Simulation summary

A two-dimensional structure of PbS2Se2Sn3 was studied in r²SCAN (remark: doubtful), where its ionisation energy equals 4.57 eV. A two-dimensional structure of ClGePSn (ε_biax = +1.5% in plane) was studied in rev-vdW-DF2, where its ionisation energy equals 6.03 eV. A two-dimensional structure of Cl4LiSc was studied in r²SCAN, where its ionisation energy equals 8.27 eV. A two-dimensional structure of Ga2In2SeTe5 was studied in HSE06 (remark: doubtful), where its ionisation energy equals 4.72 eV. Within GGA-PBEsol, a two-dimensional structure of MoTe2 (ε_biax = -0.5% in plane) is found to have an ionisation energy of 4.92 eV. Within HSE06, a two-dimensional structure of PtSSe (remark: doubtful) is found to have an ionisation energy of 6.99 eV. Within r²SCAN, a two-dimensional structure of S2SnZn (remark: doubtful) is found to have an ionisation energy of 6.20 eV. Within LDA, a two-dimensional structure of ordered MoS0.5Se1.5 (uniaxially strained by +0.8% along a shortest lattice vector) (remark: doubtful) is found to have an ionisation energy of 5.38 eV. A two-dimensional structure of ClGaTe was studied in GGA-PBE, where its ionisation energy equals 6.65 eV. A two-dimensional structure of CuInSe2 was studied in SCAN, where its ionisation energy equals 5.43 eV. A two-dimensional structure of FIPb (ε_biax = -0.75% in plane) was studied in HSE06, where its ionisation energy equals 7.17 eV. A two-dimensional structure of IIn was studied in revPBE, where its ionisation energy equals 4.97 eV. A two-dimensional structure of Bi2Se2Te was studied in LDA, where its ionisation energy equals 6.07 eV. A two-dimensional structure of ordered InTe0.5Se0.5 was studied in GGA-PBEsol (remark: doubtful), where its ionisation energy equals 5.46 eV. Within GGA-PBE, a two-dimensional structure of Ge2S5SbSc (uniaxial strain of +2% parallel to the shortest primitive vector, no Poisson relaxation) (remark: doubtful) is found to have an ionisation energy of 6.46 eV. A two-dimensional structure of ordered W0.5Mo0.5Se2 was studied in HSE06, where its ionisation energy equals 5.61 eV. A two-dimensional structure of ordered Ge0.5Sn0.5Se2 (at the lattice parameters of ZrSnSe4) was studied in GGA-PBEsol, where its ionisation energy equals 5.87 eV. Within GGA-PBE, a two-dimensional structure of GeO2Sr is found to have an ionisation energy of 3.32 eV. Within LDA, a two-dimensional structure of GaIn5Se6 (remark: doubtful) is found to have an ionisation energy of 6.12 eV. A two-dimensional structure of HfS2Se2Ti was studied in r²SCAN, where its ionisation energy equals 5.89 eV. A two-dimensional structure of GeSeSnTe was studied in HSE06@PBE (remark: doubtful), where its ionisation energy equals 3.96 eV. Within GGA-PBEsol, a two-dimensional structure of HfSe2Te2Zr (uniaxially strained by +6% along a shortest lattice vector) is found to have an ionisation energy of 5.08 eV. A two-dimensional structure of MoSeTe was studied in HSE06 (remark: doubtful), where its ionisation energy equals 5.90 eV. A sheet of ZrTiSn2S8 was studied in LDA, where its ionisation energy equals 6.63 eV. Within HSE06@PBE, a two-dimensional structure of O4PbSn3 (uniaxial strain of +1.6% in the sheet plane, transverse to the shortest primitive vector) (remark: doubtful) is found to have an ionisation energy of 6.03 eV. Within HSE06, a sheet of H2ZnO2 (+2% biaxial strain in its plane) is found to have an ionisation energy of 5.14 eV. Within GGA-PBE, a two-dimensional structure of HfSSe is found to have an ionisation energy of 5.74 eV. Within HSE06, a two-dimensional structure of ordered InSe0.5S0.5 (remark: doubtful) is found to have an ionisation energy of 6.81 eV. A two-dimensional structure of Br6CdGe was studied in r²SCAN, where its ionisation energy equals 7.31 eV. A two-dimensional structure of GaGeSbSe4 was studied in HSE06@PBE, where its ionisation energy equals 5.28 eV. A two-dimensional structure of Bi2S3 (ε_biax = +2.4% in plane) was studied in HSE06@PBE, where its ionisation energy equals 6.86 eV. Within TPSS, a two-dimensional structure of BiSbTe3 (uniaxial strain of +0.75% in the sheet plane, transverse to the shortest primitive vector) is found to have an ionisation energy of 5.18 eV.